First-principles data

Calculations on tetragonal calcium nickel arsenide CaNi2As2 (space group P4/nmm, No. 129) (-4.5% biaxial strain in the (001) plane) with r²SCAN (remark: doubtful: the k-mesh, or the interpolation on it, may be too coarse) yield an electronic DOS in a window of about ±0.2 eV centered on the Fermi energy of 0.544 states/eV per atom. Calculations on hexagonal ordered Mo0.5W0.5C (space group P-6m2, No. 187) with r²SCAN yield an electronic DOS in a window of about ±0.2 eV centered on the Fermi energy of 0.172 states/eV per atom, an average Fermi velocity of 5.310 10⁵ m/s, a Hill-averaged shear modulus GH of 277.1 GPa, a Hill-averaged Young's modulus of 669.8 GPa, an elastic stiffness constant C11 of 694.5 GPa and an elastic stiffness constant C12 of 224.8 GPa. With HSE, we obtain for orthorhombic lanthanum cobalt nitride La2CoN3 (space group Immm, No. 71) an electronic DOS in a window of about ±0.2 eV centered on the Fermi energy of 0.121 states/eV per atom, a spin polarization around the Fermi energy of -96.67 % and a maximum spin magnetic moment on a single atom of 1.529 μ_B. Calculations on hexagonal ordered SrAgP0.5Sb0.5 (space group P-6m2, No. 187) (+4.5% biaxial strain in the (10-10) plane) with r²SCAN yield an electronic DOS in a window of about ±0.2 eV centered on the Fermi energy of 0.034 states/eV per atom, an energy relative to the unstrained structure of 28.00 meV per atom and a mean in-plane stress (negative in compression) of 3.594 GPa. With HSEsol, we obtain for orthorhombic ZrTaMo6 intermetallic (space group Amm2, No. 38) (remark: doubtful) an electronic DOS in a window of about ±0.2 eV centered on the Fermi energy of 0.475 states/eV per atom. Calculations on tetragonal ordered InAu2Sb0.5As0.5 (space group I4/mmm, No. 139) with AM05 (remark: doubtful) yield an electronic DOS in a window of about ±0.2 eV centered on the Fermi energy of 0.440 states/eV per atom. With GGA-PBEsol, we obtain for orthorhombic Mo3Co3Pt2 intermetallic (space group Pmm2, No. 25) an electronic DOS in a window of about ±0.2 eV centered on the Fermi energy of 1.006 states/eV per atom, a spin polarization around the Fermi energy of -32.58 % and a maximum spin magnetic moment on a single atom of 1.690 μ_B. Calculations on hexagonal CSe2 (space group P63/mmc, No. 194) with SOGGA11 yield an electronic DOS in a window of about ±0.2 eV centered on the Fermi energy of 0.579 states/eV per atom. With mBEEF, we obtain for Ca2N2Br (space group C2/c) an electronic DOS in a window of about ±0.2 eV centered on the Fermi energy of 0.333 states/eV per atom. With GGA-PBEsol, we obtain for monoclinic ordered Hf0.5Zr0.25Ti0.25Si (space group Pm, No. 6) (-3% uniaxial strain along [100]) an electronic DOS in a window of about ±0.2 eV centered on the Fermi energy of 0.246 states/eV per atom, an energy relative to the unstrained structure of 13.68 meV per atom and a uniaxial tensile stress (negative in compression) of -8.915 GPa. Calculations on hexagonal Nb6FeBi2 intermetallic (space group P-62m, No. 189) (-4.5% biaxial strain in the (11-20) plane, other dimensions held) with MS-B86bl yield an electronic DOS in a window of about ±0.2 eV centered on the Fermi energy of 0.649 states/eV per atom. With OFR2, we obtain for orthorhombic VIr5 intermetallic (space group Cmmm, No. 65) an electronic DOS in a window of about ±0.2 eV centered on the Fermi energy of 0.638 states/eV per atom.